First-principles data

Task: estimate the r2SCAN+SOC result for orthorhombic NbPtGe (Pnma) (r2SCAN structure, axes b < a < c).
Answer: areal ballistic conductance for transport normal to the (111) plane 0.316 ×10¹⁵ S/m²

Q: What does HSE06 (partly with r2SCAN force constants) + T-matrix and Boltzmann transport give for a vacant Si lattice site in 4H-SiC (P63mc) (4H polytype, quasi-cubic (k) Si site, charge +2, no free-carrier scattering, averaged over directions) (remark: the same calculation in r2SCAN missed its lab check on dopants that give free carriers; the defect's scattering is probably a little low; the change in the bonds probably reaches beyond the atoms calculated; rough, as its electronic state depends on the k-points; a lower structure may have been missed; this charge state may not be the stable one)?
A: The phononic thermal conductivity at 300 K with 1 × 10¹⁷ defects per cubic centimeter is 469 W/mK, the lattice thermal conductivity at 300 K for a defect concentration of 1 × 10¹⁸ cm⁻³ is 447 W/mK, the lattice thermal conductivity κl (300 K, 1e19 defects/cm³) is 326 W/mK and the κph (T = 300 K, N_def = 1 × 10²⁰ cm⁻³) is 140 W/mK.

Q: What does PBEsol give for Ta_Al at the Σ5(310)[001] STGB in RuAl (CsCl structure) (1.18 solute atoms per nm²) (remark: not checked against measurements; the solute's site lies off the boundary plane)?
A: The E_seg at the most stable site vs. the same site type in bulk RuAl (negative if bound) is 0.29 eV.

Task: estimate the r2SCAN result for an O atom (bonded to 1 In and 2 Ga; 3.98 Å from the defect) at an O vacancy (charge +2; the missing O was bonded to 2 In, 1 Ga and 1 Zn; nearest metals In at 2.1 Å, Ga at 2.2 Å, Zn at 2.5 Å, Zn at 3.6 Å and In at 3.6 Å) in amorphous multicomponent oxide with In, Ga and Zn cations in a mole ratio of 1:3:2 (remark: not checked against measurements; a learned potential made the glass; without the cell's charged background, about 0.2 eV higher per unit of positive charge; with the core hole its sign may differ).
Answer: initial-state O 1s core-level binding energy shift relative to the O average in the defect-free film -0.07 eV and O 1s BE shift (initial state only, same atom, defective minus pristine) 0.32 eV

Task: estimate the B2GP-PLYP-D3(BJ)//ωB97X-D3(BJ) result for the gas-phase dissociative electron attachment e⁻ + Cu(nacnac)(PH3) → Cu(PH3) + nacnac⁻ (nacnac: N,N'-dimethyl-2,4-pentanediiminato) (remark: not checked against measurements).
Answer: thermochemical threshold Eth(0 K) 2.72 eV

Q: What does RPBE give for a periodically ordered alloy containing 1 O_Si per 16 Si lattice sites in Si (Fd-3m) (neutral Si15O cell of symmetry Imm2, in tension along [111], other stresses relaxed) (remark: not checked against measurements; the cell distorts with no load, and only one orientation of that was followed; earlier instabilities weren't tested)?
A: The ideal tensile strength (first maximum of the true stress) is 14.7 GPa, the engineering tensile strain at peak stress is 17.5 % and the ideal tensile strength change (σ_alloy − σ_host)/σ_host is -19.8 %.

Q: What does r2SCAN+rVV10//rev-vdW-DF2 give for the reaction cyclo[C(CH(CH3)2)CHCH2C(CH3)CHCH]* → cymene* + H* on Ru(10-11) (cymene: p-cymene) (remark: not checked against measurements)?
A: The energy change of the surface reaction, each species adsorbed on its own is -0.88 eV.

Task: estimate the r2SCAN+rVV10 result for the reaction Al(NMe2)* + F* + HNMe2(g) → Al(NMe2)2* + HF(g) at a top Al atom (originally bonded to 5 F) on AlF3 in the amorphous phase (1.39 nm² cell) (remark: not checked against measurements; one site of one small amorphous model).
Answer: reaction energy for uptake of the ligand 0.71 eV

Task: estimate the RPBE//r2SCAN+rVV10 result for the reaction MgH2* → Mg vacancy + MgH2(g) at a top Mg atom (originally bonded to 5 F) on MgF2(110) (1.58 nm² cell) (remark: not checked against measurements).
Answer: desorption energy (E_des) of the etch product 3.21 eV

Task: estimate the transition-state theory on r2SCAN+rVV10 with RPBE's prefactor result for a single Ru adatom on Co(0001) with In in a quarter of its top layer (remark: not checked against measurements; the adatom is metastable, as it's lower once it enters or rearranges the surface; the added element's arrangement is assumed; the prefactor is assumed, and may be tenfold off).
Answer: rate per path of the adatom exchange mechanism with a surface-layer atom at 25 °C 4.7e-15 s⁻¹, rate per path of the adatom exchange mechanism with a surface-layer atom at 100 °C 1.1e-09 s⁻¹, rate per path of the adatom exchange mechanism with a surface-layer atom at 250 °C 0.0015 s⁻¹ and rate per path of the adatom exchange mechanism with a surface-layer atom at 400 °C 3.7 s⁻¹

Q: What does PBEsol on HSE06 geometries give for an Al monovacancy in alpha-Al2O3 (charge -1, spin 1, about C1 symmetry, nucleus: Al with 6 O at 1.84 to 1.99 Å, 1.87 Å from the atom with the most spin, mean of 2 alike) (remark: the isotropic part lacks core polarization)?
A: The a_iso(²⁷Al) is -7.98 MHz and the ²⁷Al anisotropic hyperfine constant b (A∥ = a + 2b) is 0.45 MHz.

Task: estimate the PBEsol result for wurtzite-type ZnO ((0001) film at +2% biaxial strain) (remark: not checked against measurements).
Answer: a-axis lattice constant 3.294 Å and lattice parameter c 5.105 Å